Compound & Symmetry & Functional & Remark & Formation energy [eV per atom] \\
\hline
Ni4GeSi3 & Cmc21 & DFT-PBE & - & -0.42 \\
CaZn2PSb & Pmmm & DFT-PBEsol & - & -0.38 \\
SnGeSi$_2$O$_8$ & Cmm2 & DFT-r2SCAN & doubtful: it includes the strain energy of another functional's geometry & -2.31 \\
ScBN2 & P3m1 & SevenNet-l3i5 (machine-learned potential) & - & -0.81 \\